{"formula": "TiZrPTe2", "sg": "R3m", "case": "two-dimensional crystal, 2-layer slab", "xc": "DFT (LDA)", "density of states within about 0.2 eV of the Fermi energy [states/eV per atom]": 0.449}
{"formula": "BaAgAs (11-20) surface", "sg": "P6_3/mmc", "case": "9.1 Å thin film", "xc": "WC", "surface formation energy [J m⁻²]": 0.9}
{"formula": "YScAl4N6", "sg": "Pm", "xc": "DFT-r2SCAN", "enthalpy of formation [eV atom⁻¹]": -1.5}
{"formula": "Ba2CuO3", "sg": "Immm", "xc": "DFT-PBEsol", "enthalpy of formation [eV atom⁻¹]": -2.0}
{"formula": "ScTaO4 (1 0 0) surface", "sg": "Cmmm", "case": "6.7 Å thin film", "xc": "DFT-r2SCAN", "CBM depth below vacuum [eV]": 5.5}
{"formula": "Ga3PAs2 (1 0 0) surface", "sg": "Imm2", "case": "7.9 Å thin film", "xc": "HSE06@PBE", "IP [eV]": 5.5}
{"formula": "Hf3ZrS8", "sg": "P-3m1", "case": "two-dimensional crystal, 1-layer-thick film", "xc": "PBE+D3(BJ)", "average nearest-neighbor distance ⟨d_NN⟩ [angstrom]": 2.543, "distance between the outermost atomic planes [angstrom]": 2.909, "a [angstrom]": 7.246}
{"formula": "ZnTe", "sg": "I-4m2", "case": "neutral Te vacancy, under +1.5% of biaxial strain in the (001) plane, 32-atom cell", "xc": "DFT-PBEsol", "average displacement of first-nearest-neighbor atoms away from the defect site [angstrom]": -0.084, "maximum displacement of a host atom from its unrelaxed position [angstrom]": 0.923}
{"formula": "Mg5Zn2O7", "sg": "C2/m", "xc": "DFT-PBEsol", "reciprocal of the direction-averaged inverse hole effective mass [mₑ]": 1.570, "shear modulus (VRH average) [GPa]": 106.4, "Young's modulus (Voigt–Reuss–Hill average) [GPa]": 262.8}
{"formula": "HfPtS2Se2", "sg": "Pm", "case": "two-dimensional crystal, 2-layer slab", "xc": "optB88-vdW", "theoretical bandgap energy [eV]": 0.3}
{"formula": "In5Al2GaP3Sb5", "sg": "Pm", "xc": "DFT-r2SCAN", "mixing enthalpy with respect to Pm In5Ga3P3Sb5 and Pm In5Al3P3Sb5 [meV/atom]": 1.691}
{"formula": "SiGeN2O", "sg": "Cc", "xc": "HSE03", "theoretical bandgap energy [eV]": 5.0}
{"formula": "rock-salt HfC", "sg": "Fm-3m", "case": "P substituting for C, 1 in 16", "xc": "DFT-r2SCAN", "remark": "doubtful", "substitutional energy [eV]": 0.6}
{"formula": "HfSnGe2Si2N8", "sg": "Pm", "xc": "DFT-PBE", "volume per atom [Å³/atom]": 13}
{"formula": "α-MgH2", "sg": "P4_2/mnm", "experiment": "bulk modulus = 45 GPa (TiO2 type)", "xc": "DFT-r2SCAN", "bulk modulus B_0 [GPa]": 54}
{"formula": "α-SnO", "sg": "P4/nmm", "case": "neutral O vacancy, under +0.5% of biaxial strain in the (001) plane, 32-atom cell, O-rich", "xc": "SevenNet-l3i5 (machine-learned potential)", "remark": "doubtful: it includes the strain energy of another functional's geometry", "E_form [eV]": 3.6}